NiTh4S3 (I4/mmm) by r2SCAN+rVV10 -> formation energy -1.68 eV per atom
Ba1 S3 Sn1 (Pnma) by r2SCAN+rVV10 -> formation energy -1.37 eV per atom
Ga2 Mg2 S1 Se4 (P-3m1) by r2SCAN+rVV10 -> formation energy -1.08 eV per atom
Sc3SnN (Pm-3m) by r2SCAN+rVV10 -> formation energy -1.34 eV per atom
Cd1 Pd2 Si1 (Cmcm) by r2SCAN -> formation energy -0.51 eV per atom
Al2 Te5 (C2/m) by r2SCAN+rVV10 -> formation energy -0.38 eV per atom
Hf1 Re2 Zr1 (Fm-3m) by r2SCAN -> formation energy -0.28 eV per atom
Ga1 Mg7 Pr24 (P4/mmm), NM calculation by r2SCAN -> formation energy -0.05 eV per atom
MnAuSn (F-43m) by r2SCAN -> formation energy -0.26 eV per atom
Zr3Cu4Ge6 (I4/mmm) by r2SCAN -> formation energy -0.45 eV per atom
CaRh3Si2 (Imma) by r2SCAN -> formation energy -0.99 eV per atom
Sc5Zr5Ga6 (Amm2) by r2SCAN -> formation energy -0.56 eV per atom
CoSn3 (Cmce) by r2SCAN -> formation energy 0.09 eV per atom
Co5 Ga1 Mn4 (R-3m) by r2SCAN -> formation energy -0.16 eV per atom
Ge1 S4 Si1 (I222) by HSE06 -> formation energy -0.57 eV per atom
Ge2 Ti3 Zr1 (I4mm) by r2SCAN -> formation energy -0.72 eV per atom